First-principles data

Task: estimate the PET-OMAD-S (machine-learned potential) result for a neutral Al vacancy (next to 8 Al and 5 Cu) in AgCu2Al5 (Cm) (24-atom cell, from the pure elements).
Answer: defect formation enthalpy ΔH$_f$ 0.99 eV

Q: What does hybrid DFT (HSE06) give for Zr substituting for U in USi3 (Pm-3m) (1 in 8)?
A: The density of states within about 0.4 eV of the Fermi energy is 0.460 states/eV per atom.

Task: estimate the hybrid DFT (HSE06) result for CaO$_3$(100) surface (Aea2) (11.3 Å thick layer).
Answer: electron affinity χ 1.25 eV

Task: estimate the MACE-MPA-0 (machine-learned potential) result for Rh$_4$Cu(110) surface (I4/m) (8.4 Å thick layer).
Answer: surface energy 2.56 J/m^2

Q: What does DFT-PBEsol give for a neutral Ni vacancy (4-fold site) in La2Ni3IrGe4 (P4mm) (30-atom cell)?
A: The density of states within about 0.4 eV of the Fermi energy is 0.639 states/eV per atom.

Task: estimate the DFT (r2SCAN) result for the Cu$_{\mathrm{Si}}$ defect in B2 RuSi (1-in-16 replacement) (remark: doubtful).
Answer: ΔE$_{sub}$ 0.83 eV

Q: What does DFT (r2SCAN) give for Mg$_3$Y$_2$Cu$_2$ (Cmmm)?
A: The formation energy per atom is -0.17 eV per atom.

Task: estimate the rev-vdW-DF2 result for NbWS$_3$Te (Pm).
Answer: density of states within about 0.4 eV of the Fermi energy 0.491 states/eV per atom

Q: What does hybrid DFT (HSE06) give for Al substituting for Mn (8-fold site) in La3Mn2Sb3O14 (R-3m) (1 in 4) (remark: doubtful: the moment doesn't fit the electron count, so bands are partly filled on this k-mesh)?
A: The computed maximum gap around the Fermi energy is 2.009 eV, the computed energy of the lowest unoccupied state relative to the highest occupied state is 0.000 eV, the total spin magnetic moment of the cell is 15 μ_B and the max. atomic spin moment m$_s$ is 4.454 μ_B.

Task: estimate the hybrid DFT (HSE06) result for Y$_2$PtTe(11-20) surface (R3m) (6.2 Å thick layer) (remark: doubtful: the gap is so narrow that the bands may be crossed or inverted).
Answer: computed energy band gap 0.11 eV

Q: What does hybrid DFT (HSE06) give for YSc$_4$Al$_2$N$_7$ (C2/m)?
A: The computed maximum gap around the Fermi energy is 1.452 eV and the computed energy of the lowest unoccupied state relative to the highest occupied state is 1.452 eV.

Q: What does hybrid DFT (HSE06) give for CsLuTe$_2$(11-20) surface (P6$_3$/mmc) (8.8 Å thick layer)?
A: The mean nearest-neighbour (NN) spacing is 3.137 angstrom, the film thickness (nucleus to nucleus) is 7.729 angstrom and the shortest interatomic distance d$_{min}$ is 2.884 angstrom.

Task: estimate the vdW-DF-cx result for VPt$_4$(101) surface (I4/m) (9.8 Å thick layer) (remark: doubtful: it includes the strain energy of another functional's geometry).
Answer: surface energy 2.79 J/m^2

Task: estimate the SCAN+rVV10 result for ordered Zr$_{0.5}$Ti$_{0.5}$N(001) surface (I4$_1$/amd) (6.6 Å thick layer).
Answer: WF 2.46 eV

Q: What does DFT-PBEsol give for HfTi4C5 (C2/m)?
A: The formation energy per atom is -0.91 eV per atom.

Q: What does PET-OMAD-S (machine-learned potential) give for ScMo$_2$Al$_4$ (I4/mmm)?
A: The bulk modulus is 131 GPa.